Simulation summary

Task: estimate the HSE06 on r2SCAN geometries result for an O atom (neighbours Ga at 1.84 Å (which has 4 O), Zn at 1.99 Å (4 O), In at 2.16 Å (5 O); 2.35 Å from the defect) at an O vacancy holding one H (charge +1; as H on metal; the missing O was bonded to 1 In, 1 Ga and 2 Zn; nearest metals Zn at 2.1 Å, Ga at 2.1 Å, In at 2.1 Å, Zn at 2.3 Å and Zn at 3.3 Å) in amorphous InGaZnO4 (a-InGaZnO4) (remark: such values missed their lab check; a learned potential made the glass; the sign means little, as η is near 1).
Answer: C_Q(¹⁷O) 5.06 MHz and ηQ 0.80

Q: What does optB88-vdW//rev-vdW-DF2 give for the reaction Al(CH3)3* → Al(CH3)2* + CH3* on Al-terminated θ-CuAl2(001) precovered with 15.7 Al per nm² (in-plane cell area 1.46 nm²) (remark: this method puts whole depositions too far uphill; the surface itself rearranges; an adsorbed state may be short-lived)?
A: The reaction energy relative to isolated adsorbed species, without coadsorbate interactions is -0.34 eV.

Task: estimate the DD-PBE0 on HSE06 geometries result for the In_Si-In_Si associate in Si (silicon) (charge -1, spin 1/2, about D3d symmetry, nucleus: Si with 4 Si at 2.34 to 2.36 Å, 7.55 Å from the atom with the most spin, mean of 6 alike).
Answer: ∫(ρ↑ − ρ↓) dV over the atom's Voronoi cell 0.007 electrons

Task: estimate the DD-PBE0 on HSE06 geometries result for the V_N-V_Al associate in AlN (aluminum nitride) (charge +1, spin 1/2, about C1 symmetry, nucleus: Al with 4 N at 1.87 to 1.90 Å, 1.87 Å from the atom with the most spin).
Answer: ²⁷Al CQ 3.87 MHz and ∫(ρ↑ − ρ↓) dV over the atom's Voronoi cell -0.001 electrons

Task: estimate the r2SCAN+rVV10 result for Ru(EtCp)2 adsorbed on bare rutile TiO2(110) (coverage 0.87 per nm², intact).
Answer: energy cost of deforming the surface to its adsorbed geometry 0.13 eV, E(adsorbate in adsorbed geometry) − E(relaxed free adsorbate) 0.10 eV, interaction energy of the deformed adsorbate and surface -1.41 eV and nonlocal vdW term of the adsorption energy -0.76 eV

Q: What does r2SCAN-D4//ωB97X-D3(BJ) give for the gas-phase ion-pair formation e⁻ + Ge(CF3) → Ge⁺ + CF3⁻ + e⁻ (remark: not checked against measurements)?
A: The thermochemical threshold at 0 K is 8.90 eV.

Q: What does r2SCAN+rVV10 give for 1L CuInP2S6 (CuInP2S6 structure type) (uniform polarization reversal at fixed lattice, starting with the dipole pointing up, s is the path length over all atoms) (remark: not checked against measurements)?
A: The energy relative to the start at s = 0.27 Å is 31.7 meV per 10-atom cell, the energy relative to the start at s = 0.56 Å is 102.3 meV per 10-atom cell, the energy relative to the start at s = 0.88 Å is 177.9 meV per 10-atom cell, the energy relative to the start at s = 1.14 Å is 223.8 meV per 10-atom cell, the energy relative to the start at s = 1.38 Å is 246.0 meV per 10-atom cell and the energy relative to the start at s = 1.79 Å is 230.2 meV per 10-atom cell.

Q: What does DD-r2SCAN give for P_O in low quartz (silica) (most stable configuration of each charge state) (remark: not checked against measurements)?
A: The V_rel (q = 0) is 26.4 Å^3.

Task: estimate the DD-RSH-CAM result for Hf_Li in ferroelectric lithium niobate.
Answer: PL band width W(300 K) for hole capture by the +2 state 0.65 eV

Q: What does LAK ΔSCF on r2SCAN geometries give for a Hf atom (bonded to 4 O at 1.93 to 2.28 Å and 1 C at 2.38 Å; 2.5 Å into the monoclinic HfO2(001) from the electrode's outer plane) in a stack of monoclinic HfO2(001) sandwiched between TaC(001) electrodes (remark: atoms' shifts narrowly missed their lab check; one small model of the interface; a final state screened by an electron from the metal, up to 1 eV under the poorly screened one; the oxide's binding energies are probably too high)?
A: The EB^F(Hf 4f, solid) − EB^V(Hf 4f, HfF4 gas) is -8.65 eV.

Task: estimate the r2SCAN with spin–orbit coupling + Boltzmann transport with a constant mean free path result for AuCd-type MoIr (at the r2SCAN equilibrium geometry, lattice constants ordered b < a < c) (remark: not checked against measurements).
Answer: transverse ordinary magnetoresistance Δρ/ρ0 (three-axis mean, B × mean free path = 100 T·nm) 1.1 %, transverse ordinary magnetoresistance Δρ/ρ0 (three-axis mean, B × mean free path = 1000 T·nm) 24 %, longitudinal orbital MR (three-axis average, field × mean free path = 100 T nm) 0.16 % and longitudinal orbital MR (three-axis average, field × mean free path = 1000 T nm) 3.9 %

Task: estimate the r2SCAN ΔSCF result for the H_i-C_O associate in ordered Hf0.5Zr0.5O2 in Pc (polar orthorhombic phase, Hf and Zr in alternate (001) planes, charge +3, on the O site with 2 Zr at 2.04 to 2.16 Å and 1 Hf at 2.13 Å, atom: O with 1 C at 1.45 Å, 2 Zr at 2.20 to 2.28 Å and 1 Hf at 2.36 Å, 1.4 Å from the defect) (remark: such values missed their lab check).
Answer: O 1s core-level shift relative to the same site in the perfect crystal 2.69 eV, O 1s core-level binding energy shift relative to the average over O sites in the perfect crystal 2.47 eV, initial-state O 1s binding-energy shift with respect to the corresponding site in the pristine crystal 2.37 eV and final-state contribution to the O 1s core-level shift relative to the same site in the perfect crystal 0.32 eV

Q: What does B2GP-PLYP-D3(BJ)//ωB97X-D3(BJ) give for electron-attachment-induced dissociation of gaseous IBr into I⁻ and a neutral bromine atom (remark: not checked against measurements)?
A: The thermochemical threshold at 0 K is -1.27 eV.

Q: What does ωB97M(2) with measured sublimation enthalpies and rev-vdW-DF2's formation energy of the solid give for the reaction of gaseous Ni(CH2CHCH2)2 with 2 SiH4(g) to give solid NiSi2, 3 C2H2(g) and 6 H2(g) (remark: the same calculation in ωB97M-V missed its lab check)?
A: The enthalpy of reaction at 298 K is 5.02 eV.

Task: estimate the RPBE on rescaled r2SCAN geometries result for F trapped at a vacancy of W in WN (tungsten mononitride) in Pm-3m (3 W neighboring F, with off-lattice displacement of host N) (remark: not checked against measurements; the lowest interstitial has a host atom off its site, which may take a high barrier to reach; in the undisturbed crystal it would dissolve less, bind to vacancies much more strongly and perhaps move faster).
Answer: ZPE-uncorrected E_bind(F_i–vacancy) with attraction taken as positive 3.36 eV and F–vacancy binding energy (relative to interstitial F, positive for attraction, with r2SCAN ZPE correction) 3.36 eV

Q: What does r2SCAN+rVV10 give for monoclinic Hf0.5Zr0.5O2, space group P21/c, with Te substituted on 6.25% of the cation sublattice (zero stress, one Hf15Zr15Te2O64 special quasirandom structure (SQS))?
A: The ⟨ε^S⟩, static relative permittivity is 19.5, the ε_min^S (static, smallest principal value) is 16.5, the intermediate principal component of the static permittivity tensor (clamped) is 20.8 and the largest principal static dielectric constant at fixed strain is 21.3.

Task: estimate the ωB97M-V//ωB97X-D3(BJ) result for BHFCl⁺ → Cl⁺ + BHF in the gas phase (remark: not checked against measurements).
Answer: dissociation energy at 0 K 6.45 eV

Q: What does r2SCAN ΔSCF on r2SCAN+rVV10 geometries give for a surface Hf atom (bonded to 6 O and H, and to C of the adsorbate; 0.8 Å below the adsorbate-free surface's top heavy atom) beside intact adsorbed GaEt3 on bare m-HfO2(-111) surface (at a coverage of 0.76/nm²) (remark: its lab check passed, but had no case like this; its calibration, in a metal, may not carry over; less sure for a transition metal in a compound)?
A: The hafnium 4f7/2 ionisation energy referred to the adsorbate-free surface's vacuum level after calibration against a single measured line is 21.62 eV.

Q: What does ωB97M-V/SMD//B3LYP-D4 with no outer waters give for the substitution of C2H3N4⁻ for H2O in aqueous [Fe(H2O)6]³⁺ to form [Fe(C2H4N4)(OH)(H2O)4]²⁺ (ligand, in any protonation state: 3-amino-1,2,4-triazole) (remark: this method missed its lab check; the method's mean absolute error on like measurements is 8.1 log units)?
A: The log10 of the complex formation constant at 25 °C is 27.1 and the standard Gibbs energy of reaction (ΔrG°) at 25 °C is -154.9 kJ/mol.

Q: What does rev-vdW-DF2 give for Al(CH3)2* dissociation into Al(CH3)* and CH3* on Rh(211) (remark: this method puts whole depositions too far uphill)?
A: The reaction energy relative to isolated adsorbed species, without coadsorbate interactions is -0.64 eV.

Q: What does HSE06 give for In on Si's site in 3C-SiC in F-43m (remark: may be too deep; a less sure level; not checked against measurements)?
A: The (0/-) CTL above the VBM is 0.53 eV and the (0/-) CTL below the CBM is 1.69 eV.

Task: estimate the HSE06 (relaxed in HSE06) result for nitrogen substituting for oxygen in amorphous indium zinc oxide with In:Zn = 1:3 (O site, originally CN = 4 with r(O–Zn) = 1.92, 1.96, 1.99, 2.02 Å) (remark: a learned potential made the glass; not checked against measurements, and a related check on crystals missed; the RPA puts such levels lower in energy; one site in one model).
Answer: (+/-) CTL below the CBM 0.21 eV

Task: estimate the ωB97M-V/SMD//B3LYP-D4 result for the first intermediate in the aqueous cleavage of the Si-H bond of SiHF2-H by HF2⁻ (3 further explicit waters, etchant at 1 mol/L, associative path; at this point: adduct).
Answer: WBI of the Si–H bond to the leaving group 0.87, central Si atomic charge (IAO) 1.48 e and leaving H atom charge (IAO) -0.22 e

Q: What does ωB97M-V//r2SCAN+rVV10 give for the reaction N-H* + Ru(tmm)(CO)3 → N-Ru(CO)3(tmm·H)* (Ru(tmm)(CO)3 = tricarbonyl(trimethylenemethane)ruthenium) at a full inhibitor layer of dichlorodimethylsilane (bound by SiMe2Cl2 + H* → SiC2H6Cl* + HCl; 2.6 per nm²) on non-crystalline Si3N4 with 4.3 surface NH2 and 4.3 surface NH per square nanometer (A = 1.16 nm² per cell) (remark: not checked against measurements; from a constrained structure, not a true saddle; its edge-sharing tetrahedra may be unusually reactive; one patch of a glass that a learned potential made; the slab has a lower form)?
A: The transition-state energy relative to the separated reactants is 1.94 eV, the activation energy from the adsorbed state is 2.55 eV and the shift of the transition-state energy by the inhibitor, inhibited less uninhibited surface, each at its best site is 1.39 eV.